DFT results

1. hydroxylated α-Al2O3(0001), with 15.3 bridging OH per nm², V atom (in C6H14O3V; bonded to 3 O, and to O of the surface) of the adsorbed product of the step O-H* + VO(OiPr)3 → O-VO(OiPr)2* + iPrOH, coverage 0.73 per nm²: r2SCAN+rVV10 (remark: the product may have lower forms) shortest V-O bond distance 1.60 angstrom, longest V–O bond length 1.79 angstrom, adsorbate–substrate bond distance d(V–O) 1.74 angstrom, height along the surface normal, measured from the adsorbate-free slab's topmost heavy atom 1.8 angstrom